{"compound": "Rb2LaNpTe4", "space_group": "P2/m", "method": "r2SCAN+rVV10", "hole eff. mass (3° from bc-plane normal) [m₀]": 1.9, "m*h,b [m₀]": 3.4, "hole mass 3° off the c-axis [m₀]": 6.3}
{"compound": "EuSc(BO3)2", "space_group": "R-3", "method": "r2SCAN shifted to the HSE06 gap", "real part of the refractive index at 589 nm with the electric field perpendicular to c": 1.92, "real part of the refractive index for E ∥ c at 589 nm": 1.81}